Computed values

Formula, Symmetry, Case, Theory, Remark, Result
MgCd3S4, P-43m, -, SCAN, doubtful: it includes the strain energy of another functional's geometry, energy of formation -1.0 eV/atom
Cu3Si2, R-3m, +3.38% shear strain between [0001] and [1-100], TM, -, density of states within about 0.2 eV of the Fermi level 0.269 states/eV per atom
Ni2CuAl4, #139, on the lattice of Ni2CuZn4, r²SCAN, -, density of states within about 0.2 eV of the Fermi level 0.328 states/eV per atom; largest spin moment on one atom 0.000 μB
SnGeSiO6, #149, "-4.5% biaxial strain in the (0001) plane, other dimensions held", N12, -, mean electronic relative permittivity 3.650; long-wavelength refractive index (mean over directions) 1.910; birefringence (extraordinary less ordinary index) -0.006
Ba2LaTaO6, C2/m, "-3% biaxial strain in the (001) plane, other dimensions held", r2SCAN+D3(BJ), without LO-TO splitting, top optical phonon 838 cm-1
ScInAl2O6, P-3m1, -, SevenNet-l3i5 (machine-learned potential), -, lowest optical phonon at the zone centre (negative if imaginary) 108.4 cm⁻¹
CsGaCdBr6, #149, on the lattice of CsScCdBr6, r²SCAN, without LO-TO splitting, top optical phonon 192 cm-1
RbSr2TaO5, Immm, on the lattice of RbBa2TaO5, HSE, -, calculated band gap 4.7 eV
chalcopyrite zinc germanium phosphide, #122, +1.2% biaxial strain in the (001) plane, r²SCAN, -, strain normal to the (001) plane -1.045 %
PdAl2, #225, -, LDA, -, density of states within about 0.2 eV of the Fermi level 0.381 states/eV per atom; mean Fermi velocity 10.59 10⁵ m/s
TiW3, Immm, -, GGA-PBEsol, -, lowest optical phonon at the zone centre (negative if imaginary) 144.4 cm⁻¹
BeCdSSe, #25, -, r²SCAN, -, transverse speed of sound in a polycrystal 2.531 km/s; elastic Debye temperature 306.2 K
Sr2Mg4Bi3Sb, Amm2, -, r²SCAN, -, volume 31 Å³/atom
ScPdCuZn, F-43m, -, GGA-PBEsol, -, bulk modulus 126 GPa
TiV2Mo, #216, -, PET-OMat-S (machine-learned potential), -, shear modulus (Hill average) 15.93 GPa; Young's modulus (Hill average) 46.27 GPa; elastic constant C11 224.8 GPa; elastic constant C12 127.9 GPa; elastic constant C44 5.83 GPa; Poisson's ratio (Hill average) 0.452
SrAs2Sc2O7, #155, -, HSE, -, calculated smallest direct gap 5.624 eV